Calculated properties

Formula & Functional & Remark & log10 of the rate constant of the forward reaction in s⁻¹ at 200 °C & log10 of the rate constant of the forward reaction in s⁻¹ at 300 °C & log10 of the rate constant of the forward reaction in s⁻¹ at 400 °C & lg(k_rev/s⁻¹) at 300 °C, site-normalised, unit coverages \\
\hline
reaction RuO(Cp)* → RuO* + (Cp)* on Ru(0001) & harmonic transition-state theory on RPBE//rev-vdW-DF2 & only an estimate, as no saddle converged & -1.1 & 1.3 & 3.0 & 1.2 \\
reaction MoCp2* → Mo(Cp)* + (Cp)* on Mo(110) & harmonic transition-state theory on rev-vdW-DF2 & this method missed its lab check on barriers & 8.1 & 9.0 & 9.7 & 8.1 \\